At the DFT-HSE06 level, LuZrCN in R3m shows a theoretical VBM–CBM gap of 0.00 eV.
According to r2SCAN+rVV10, O5 Pt1 Y2 in #55 has a theoretical VBM–CBM gap of 2.07 eV.